Cd₅SSe₃Te in No. 107; DFT (PBEsol); density of states within about 0.2 eV of the Fermi level: 0.215 states/eV per atom
Pt₃SeS₃Te₂ in No. 156; SCAN; density of states within about 0.2 eV of the Fermi level: 0.222 states/eV per atom
LaCu2Ga2 in P4/nmm, on the lattice of LaIr2Ga2; SCAN; density of states within about 0.2 eV of the Fermi level: 0.587 states/eV per atom
Mo₂V₂FeCoGa₂ in No. 115, lattice parameters set to Mo₂Mn₂FeCoGa₂ values; BEEF-vdW; density of states within about 0.2 eV of the Fermi level: 0.900 states/eV per atom; spin polarisation near the Fermi level: -50.19 %; largest spin moment on one atom: 1.224 μB
Mo in No. 194; HSE06 hybrid DFT; density of states within about 0.2 eV of the Fermi level: 0.811 states/eV per atom; mean Fermi velocity: 7.372 10⁵ m/s
MgLa₃O in No. 47; r²SCAN+rVV10; density of states within about 0.2 eV of the Fermi level: 0.941 states/eV per atom
Pt3CuSi6 in R-3m; DFT (PBEsol); density of states within about 0.2 eV of the Fermi level: 0.217 states/eV per atom
La2FeRhGe4 in Amm2, +1.5% biaxial strain in the (010) plane; LAK (remark: doubtful: the average over energy may be far from the value at the Fermi level itself, and can even change the other way); density of states within about 0.2 eV of the Fermi level: 0.386 states/eV per atom
Ti₂Co in No. 139, [110] axis strained uniaxially by -1.2%; HSE03; density of states within about 0.2 eV of the Fermi level: 0.635 states/eV per atom; spin polarisation near the Fermi level: 11.41 %; largest spin moment on one atom: 1.653 μB; energy relative to the unstrained cell: 1.438 meV/atom; uniaxial stress, positive in tension: -2.125 GPa
YCu₂Sn₂ in No. 129; r2SCAN meta-GGA; density of states within about 0.2 eV of the Fermi level: 0.299 states/eV per atom
Zr₂TiCN₂ in No. 156, applied [0001]–[1-100] shear of +3.6%; r2SCAN meta-GGA; density of states within about 0.2 eV of the Fermi level: 0.312 states/eV per atom; energy relative to the unstrained cell: 8.637 meV/atom; shear stress: 6.559 GPa
beta-WB; r²SCAN+SOC; density of states within about 0.2 eV of the Fermi level: 0.384 states/eV per atom; mean Fermi velocity: 6.545 10⁵ m/s
ZnTeSe₂ in No. 12; vdW-DF3-opt2; density of states within about 0.2 eV of the Fermi level: 0.163 states/eV per atom; mean Fermi velocity: 4.109 10⁵ m/s
Zr₃Pd₂Cu in No. 65, lattice parameters set to Zr₃Co₂Cu values; optB88-vdW; density of states within about 0.2 eV of the Fermi level: 1.085 states/eV per atom
PrCoSi in P4/nmm; PBEsol+SOC; density of states within about 0.2 eV of the Fermi level: 2.263 states/eV per atom; largest spin moment on one atom: 1.880 μB; largest orbital moment on one atom, in size: 1.363 μB
Ba2Ni4Sn3Bi in P-4m2; DFT-LDA; density of states within about 0.2 eV of the Fermi level: 0.675 states/eV per atom
Ti₂Nb₃Ru₅ in No. 123; DFT (PBEsol); density of states within about 0.2 eV of the Fermi level: 0.913 states/eV per atom
CuAuSn₈ in No. 21; TM (remark: doubtful); density of states within about 0.2 eV of the Fermi level: 0.446 states/eV per atom
IrCo₂GeSi₂ in No. 38; DFT (PBEsol); density of states within about 0.2 eV of the Fermi level: 0.618 states/eV per atom; spin polarisation near the Fermi level: -22.53 %; largest spin moment on one atom: 0.224 μB
SrCu₂GeSb₂ in No. 164; vdW-DF-C09; density of states within about 0.2 eV of the Fermi level: 0.121 states/eV per atom
Nb₃Co₂Al₃ in No. 189; PBEsol+SOC; density of states within about 0.2 eV of the Fermi level: 0.715 states/eV per atom; largest spin moment on one atom: 0.630 μB; largest orbital moment on one atom, in size: 0.031 μB
Ag2Te3 in R-3m; optPBE-vdW; density of states within about 0.2 eV of the Fermi level: 0.602 states/eV per atom
Sr2N in R-3m; rev-vdW-DF2; density of states within about 0.2 eV of the Fermi level: 0.332 states/eV per atom; mean Fermi velocity: 4.619 10⁵ m/s
ZrTiSe₄ in No. 10; rev-vdW-DF2; density of states within about 0.2 eV of the Fermi level: 0.227 states/eV per atom
In₃Te₄ in No. 166, [1-100] axis strained uniaxially by +1.6%; HSE06+D3(BJ); density of states within about 0.2 eV of the Fermi level: 0.186 states/eV per atom
Ti₃Cu in No. 221, lattice parameters set to Zr₃Cu values; DFT-LDA; density of states within about 0.2 eV of the Fermi level: 2.149 states/eV per atom; mean Fermi velocity: 1.402 10⁵ m/s; largest spin moment on one atom: 0.000 μB
CoNi₄Cu₂ in No. 12; PBEsol+SOC; density of states within about 0.2 eV of the Fermi level: 1.223 states/eV per atom; largest spin moment on one atom: 1.689 μB; largest orbital moment on one atom, in size: 0.083 μB
EuCa₂Sn₄ in No. 71; BEEF-vdW; density of states within about 0.2 eV of the Fermi level: 0.546 states/eV per atom; spin polarisation near the Fermi level: 18.41 %; largest spin moment on one atom: 6.672 μB
NbWMoS6 in Cm, on the lattice of NbWMoSe6; HSE06 hybrid DFT; density of states within about 0.2 eV of the Fermi level: 0.174 states/eV per atom
Co₅Ir in No. 123, under biaxial strain of -1% in the (001) plane; OFR2; density of states within about 0.2 eV of the Fermi level: 1.224 states/eV per atom; spin polarisation near the Fermi level: -45.59 %; largest spin moment on one atom: 1.738 μB
FeAu5 in C2/m; DFT (PBEsol); density of states within about 0.2 eV of the Fermi level: 0.594 states/eV per atom; spin polarisation near the Fermi level: -53.02 %; largest spin moment on one atom: 2.994 μB
CdAuSb in No. 186; OFR2; density of states within about 0.2 eV of the Fermi level: 0.347 states/eV per atom